DFT results

At the DFT-PBEsol level, the point defect W_Nb in NbRu3Si2 (space group P4/mmm) (1 in 4) shows a ΔE_sub of 0.45 eV.
According to DFT-HSE06, B substituting for Ga (5-fold site) in Ga2GeO5 (space group Pnnm) (1 in 8) (remark: doubtful: it includes the strain energy of another functional's geometry) has a ΔE_sub of 0.50 eV.
At the DFT-PBEsol level, the point defect In_Zn (site 2 of 5) in Y2AuZn7 (space group C222) (1 in 21) shows a ΔE_sub of -0.06 eV.
According to MACE-MPA-0+D3(BJ) (machine-learned potential), the point defect Zr_Ca in brownmillerite dicalcium aluminate (1 in 8) has a ΔE_sub of 2.55 eV.
According to DFT-PBEsol, Ir substituting for Nb (site 1 of 3) in Nb5Si3 (space group Fmmm) (1 in 20) has a ΔE_sub of 0.33 eV.
According to AM05, Na substituting for K (site 1 of 2) in K3LaBr6 (space group R-3) (1 in 12) (remark: doubtful: it includes the strain energy of another functional's geometry) has a ΔE_sub of 0.56 eV.
At the DFT-r2SCAN level, the point defect O_B in YFeCo3B (space group P6/mmm) (1 in 6) (remark: doubtful) shows a ΔE_sub of 0.04 eV.
According to WC, the point defect Li_Cu in kaliochalcite (KH3Cu2S2O10) (1 in 4) (remark: doubtful: it includes the strain energy of another functional's geometry) has a ΔE_sub of -2.73 eV.
According to vdW-DF2, Cl substituting for S (next to 3 Ti) in TiPtS4 (space group P-3m1) (1 in 16) (remark: doubtful: it includes the strain energy of another functional's geometry) has a ΔE_sub of -0.65 eV.
According to DFT-r2SCAN, Al substituting for B in W2NiB2 (space group Immm) (1 in 14) has a ΔE_sub of 2.42 eV.
At the r²SCAN+rVV10 level, the point defect Pd_Al in TaCo2Al (space group Fm-3m) (1 in 8) shows a ΔE_sub of 1.99 eV.
According to DFT-r2SCAN, the point defect S_Cl (site 2 of 2) in Rb4AuICl2 (space group P2/m) (1 in 8) has a ΔE_sub of 3.28 eV.
At the PET-MAD-S 1.6 (machine-learned potential) level, the point defect Ti_Ca (next to 6 Ge) in CaInGe (space group P63/mmc) (1 in 12) shows a ΔE_sub of 3.05 eV.
According to DFT-PBEsol, the point defect F_C (next to 3 Hf and 3 Zr) in Hf2Zr3C2N3 (space group R3m) (1 in 8) (remark: doubtful) has a ΔE_sub of -1.77 eV.
According to DFT-HSE06, As substituting for Pd in L12 TiPd3 (space group Pm-3m) (1 in 24) has a ΔE_sub of 2.22 eV.
At the MACE-MPA-0 (machine-learned potential) level, the point defect Co_Pt in Zr2Pt2AlBi (space group Fdd2) (1 in 8) shows a ΔE_sub of 1.40 eV.